Simulation summary

According to DFT-HSE06, Li₂SiSe₂S (Cmc2₁, No. 36) has an atomic volume of 22 A^3/atom.

At the DFT-PBEsol level, CdGeTeO₆ (P3̄1c, No. 163) shows a ΔEf of -1.4 eV atom⁻¹.

According to DFT-PBEsol, ordered Zr₀.₅Ti₀.₅TaO₄ (P2/m, No. 10) (at a pressure of 7.5 GPa) has a N(E) within ~0.4 eV of EF of 0.448 states/eV per atom, a spin polarization ratio near the Fermi energy of 26.78 % and a largest on-site spin moment of 0.612 μB.

At the DFT-PBEsol level, Ag₅PdAl (P1, No. 1) (at a pressure of 16 GPa) shows a N(E) within ~0.2 eV of EF of 0.284 states/eV per atom.

At the DFT-r2SCAN level, Bi₂InO₄F (C2/m, No. 12) (-0.8% (001) biaxial strain) shows a median energy of optical excitations of 6.799 eV, an energy relative to the unstrained structure of 1.311 meV per atom and an average of the two in-plane principal stresses (tension taken as positive) of -1.567 GPa.

According to DFT-PBEsol, Al₇P₂AsSb₄ (R3m, No. 160) (at the lattice parameters of Ga₇P₂AsSb₄) has a CBM effective mass of 0.14 m_0.

At the Stillinger-Weber (force field) level, Cd₃Zn₃SSe₅ (P3m1, No. 156) shows an atomic volume of 25 A^3/atom.

At the DFT-r2SCAN level, GeP₂ (Pa3̄, No. 205) shows an atomic volume of 18 A^3/atom.

At the DFT-r2SCAN level, Ti₃SiB (Cmcm, No. 63) shows a Debye characteristic temperature from elastic data of 557.5 K.

At the DFT-PBEsol level, Ta₅WCo₄ (P4/mmm, No. 123) shows a ΔEf of -0.1 eV atom⁻¹.

According to DFT-r2SCAN, HfVSi (P4/nmm, No. 129) has a second-order elastic constant C33 of 359.9 GPa, a second-order elastic constant C44 of 118.3 GPa and a Poisson's ratio from the Hill-averaged bulk and shear moduli of 0.303.

At the DFT-PBEsol level, KAgO₂ (C2/c, No. 15) shows a ΔEf of -0.7 eV atom⁻¹.

At the DFT (LDA) level, Co₃Pd₂ (P3̄m1, No. 164) shows a N(E) within ~0.2 eV of EF of 2.768 states/eV per atom and a largest on-site spin moment of 0.000 μB.

At the DFT-r2SCAN level, hexagonal SrNiO₃ (uniaxial ε_[11̄00] = +3%, ε⊥ = 0) shows an energy relative to the unstrained structure of 5.889 meV per atom and a uniaxial tensile stress (negative in compression) of 5.074 GPa.

As measured, Ni3Al (Pm-3m) has a formation enthalpy of -0.408 eV/atom (Cu3Au type). At the DFT-PBEsol level, γ′-Ni₃Al shows a ΔEf of -0.4 eV atom⁻¹.

According to SOGGA11, Hf₄Nb₃C₆ (R3̄m, No. 166) has a ΔEf of -0.7 eV atom⁻¹.